Calculated properties

Within r2SCAN+rVV10, the reaction Hf(OiPr)4 → Hf(OiPr)3* + OiPr* (Hf(OiPr)4 = tetraisopropoxohafnium) on wurtzite CoO(0001) with 5.7 bridging OH per nm² (a model of cobalt's native oxide) (1.40 nm² cell) is found to have a d(Hf–O) of the new bond in the product of 2.22 Å and a d(O–Co) of the new bond in the product of 2.02 Å.